Crystal	Space group	System	Theory	Theoretical lowest direct band-gap energy E_dir [eV]
ZrSeHI	#160	two-dimensional (2D) nanosheet, 2L	HSE12s	1.013